## CdTe, Cu at the Cd position (Cu_Cd), most favourable atomic arrangement for each defect charge
DFT-HSE06 results
remark: not checked against measurements
Ω_rel at q = 0: -21.4 Å³
biaxial strain coefficient of the defect formation energy ((001) plane, tensile positive), lowest value over all orientations, charge state 0: -3 meV/%
biaxial strain coefficient of the defect formation energy ((001) plane, tensile positive), highest value over all orientations, charge state 0: 57 meV/%
rate of change of the formation energy with uniaxial-stress tensile strain along [110], q = 0, lowest value over orientations: -2 meV/%
strain derivative of the defect formation energy for uniaxial stress along [110] (tensile strain positive), charge state 0, maximum over defect orientations: 28 meV/%

## H_i in the interfacial region of HfO2 on Ge(001), 3.9 Å into the Ge from interface 1, the upper (001) face of Ge against HfO2, bonded to 1 Ge at charge +1, bonded to 1 Ge at charge -1
DFT-r2SCAN results
remark: one site in one model; one charge is only metastable; includes a wider rearrangement of the stack; not converged with the cell's size; its depth differs with its charge; the same calculation in HSE06 missed its lab check
E_t − E_v (+1/0), Ge: 2.53 eV
E_t − E_v (+1/-1), Ge: 1.30 eV

## amorphous indium-gallium oxide (1:5 In:Ga), In atom (bonded to 5 O at 2.07 to 2.16 Å), undefected host, quenched structure no. 6
HSE06 on r2SCAN geometries results
remark: such values missed their lab check, which had only other elements; a learned potential made the glass
quadrupole coupling constant C_Q of ¹¹⁵In: 345 MHz

## Cu (space group Fm-3m, No. 225), Al_Cu–Mo_Cu defect pair, 4.42 Å pair in a 108-site cell, parent sites 4.37 Å apart, 2 host atoms common to both first shells
DFT-r2SCAN results
relaxation volume change ΔV_rel on pairing: -0.1 Å³
maximum host-atom displacement: 0.05 angstrom
q_Bader(Al): 1.76 e
d_min(Al-Cu): 2.53 angstrom
Al off-site displacement: 0.03 angstrom
q_Bader(Mo): 0.54 e

## baddeleyite-type HfO2, defect pair of N at the O position and N at the O position (N_O–N_O), 3-fold Hf-coordinated O site (mean distance 2.08 Å) and 3-fold Hf-coordinated O site (mean distance 2.08 Å), total magnetic moment 1 μB for q = +1 and 0 μB for q = 0
DFT-HSE06 results
remark: it has rearranged away from the named sites; one charge is never the lowest (negative U)
ΔQ in the one-dimensional configuration coordinate diagram (+1/0): 4.72 amu^½ Å
maximum displacement of any atom between the q = +1 and q = 0 geometries: 0.43 angstrom

## monoclinic ZrO2 (space group P21/c), Si on Zr's site next to Sr on Zr's site, charge -1, spin 1/2, about C1 symmetry, nucleus: O with 1 Si at 1.69 Å, 1 Zr at 2.18 Å and 1 Sr at 2.56 Å, 2.11 Å from the atom with the most spin
PBEsol on HSE06 geometries results
remark: this charge is never the stable one
¹⁷O isotropic hyperfine coupling constant: -65.3 MHz
axial component of the ¹⁷O hyperfine tensor, (A∥ − A_iso)/2: -50.8 MHz
oxygen-17 quadrupole coupling constant (QCC): 5.39 MHz
net unpaired spin inside the atomic Voronoi polyhedron: 0.319 electrons

## α-cristobalite SiO2(101) surface with a single-silanol density of 4.9 nm⁻², reaction O-GaEt2* + O3 → O-GaEt(CH2CH2-OOOH)* (oxidant's insertion; following O-H* + GaEt3 → O-GaEt2* + C2H6; the grafted Ga is bonded to one O and one OH of the surface), 1.63 nm² simulation cell
transition-state theory on HSE06-D3(BJ)//r2SCAN+rVV10 results
remark: not checked against measurements; a higher saddle may lie on the way; a lower path may exist; one determinant describes ozone poorly
base-10 logarithm of the per-site rate (s⁻¹, per free site) of barrier crossing from the gas at 1 Torr and 200 °C: 1.7
base-10 logarithm of the per-site rate (s⁻¹, per free site) of barrier crossing from the gas at 1 Torr and 300 °C: 1.8
base-10 logarithm of the per-site rate (s⁻¹, per free site) of barrier crossing from the gas at 1 Torr and 400 °C: 1.8

## the gas-phase dissociative ionization e⁻ + Pd(MeCp)(allyl) → Pd(allyl)⁺ + MeCp + 2 e⁻
PBE0-D3(BJ)//ωB97X-D3(BJ) results
remark: not checked against measurements
0 K thermochemical threshold energy: 9.39 eV

## NH2/NH-terminated β-Si3N4(10-10) (4.5 NH2 nm⁻², 4.5 NH nm⁻²), band of the scissor of NH2 bonded to Hf and Si (mixed with the scissor of NH2 bonded to Si; one mode per cell) at the reacting site after the step N-H* + Hf(NMe2)4 → N-Hf(NMe2)3* + HNMe2, slab model with a cell area of 1.3 nm²
DFT-PBEsol results
remark: not checked against measurements; the product may have lower forms; rough, from few k-points
total in-plane IR intensity per cell (both components added): 34 km/mol

## the gas-phase protolysis NbH3Cp2 + N2H4 → NbH3(NH2NH)Cp + CpH
transition-state theory with Eckart tunneling on r2SCAN-D4//ωB97X-D3(BJ) results
remark: the same calculation in ωB97M-V missed its lab check on rates
log10 of the high-pressure-limit rate constant (cm³ molecule⁻¹ s⁻¹) at 100 °C: -29.0
log10 of the high-pressure-limit rate constant (cm³ molecule⁻¹ s⁻¹) at 200 °C: -25.9
log10 of the high-pressure-limit rate constant (cm³ molecule⁻¹ s⁻¹) at 300 °C: -23.9
log10 of the high-pressure-limit rate constant (cm³ molecule⁻¹ s⁻¹) at 400 °C: -22.4

## pristine anatase TiO2(101), reaction Ti(tfac)3* + Htfac(g) → Ti(tfac)4* + H* (on O) (tfac = trifluoroacetylacetonate) at a top Ti atom (originally bonded to 5 O), in-plane supercell area: 1.55 nm2
rev-vdW-DF2//r2SCAN+rVV10 results
remark: not checked against measurements; a state may be metastable; crowded by its periodic images
reaction energy for uptake of the ligand: -0.80 eV

## Al2O3 (amorphous, 7.2 surface OH per nm²), Si atom (in a molecule with no bond to the surface; bonded to N and 3 C) of intact adsorbed SiMe3(NEt2), coverage 0.90 × 10¹⁴ cm⁻²
HSE06 ΔSCF on r2SCAN+rVV10 geometries results
remark: its lab check passed, but had no case like this; one small patch, and a learned potential made the glass; the surface is metastable, as it has a lower form
Si 2p3/2 BE (vs. E_vac of the adsorbate-free surface, one-point calibration to experiment): 105.71 eV

## h-BN, defect pair of Si at the B position and a B vacancy (Si_B–V_B), at the measured lattice, charge -1, spin 1/2, about C1 symmetry, nucleus: B with 3 N at 1.39 to 1.47 Å, 3.89 Å from the atom with the most spin
DFT-HSE06 results
nuclear quadrupole coupling constant of ¹¹B: 3.44 MHz
quadrupolar asymmetry parameter η_Q: 0.54
net unpaired spin inside the atomic Voronoi polyhedron: 0.011 electrons
local s-channel spin population (PAW-sphere projection): 0.003 electrons
p-orbital spin population in the atom's PAW sphere: 0.005 electrons

## bare WC(0001), ending in W, ordered monolayer of the thiol C12H26S (R-SH → RS* + ½ H2, R = dodecyl)
optB88-vdW on rev-vdW-DF2 geometries results
remark: this kind of calculation missed its lab check
most stable coverage by energy per molecule (among 3.9, 4.55 and 5.47): 3.90 molecules/nm²

## partially F-terminated AlN(0001) (three F to every four top Al atoms), O atom (bonded to H and C, and to Al of the surface; donating an H bond to F) of intact adsorbed MeOH, coverage 1.00 × 10¹⁴ cm⁻²
r2SCAN+rVV10 results
remark: the slab has an unscreened polarization field; a bond of the surface opens
bonded O–H distance: 0.99 angstrom
bonded O–C distance: 1.46 angstrom
adsorbate–substrate bond distance d(O–Al): 1.84 angstrom
H···F hydrogen-bond length (as donor): 1.63 angstrom
Δz above the uppermost heavy atom of the adsorbate-free surface: 0.1 angstrom

## wurtzite ZnO with Na on 8.33% of the cation sites and Sc on 8.33% of the cation sites, stress-free, one quasi-random Zn40Na4Sc4O48 cell
DFT-PBEsol results
remark: not checked against measurements
electromechanical coupling coefficient k_t²: 9.8 %